r²SCAN on r²SCAN+rVV10 geometries run on amorphous SiO2 with 4.1 OH per nm², intact adsorbed ZrCl4, coverage 0.69 per nm² (remark: one small patch, and a learned potential made the glass; the surface is metastable, as it has a lower form) finished: vacuum-level shift upon adsorption (vs. the adsorbate-free surface) = 0.74 eV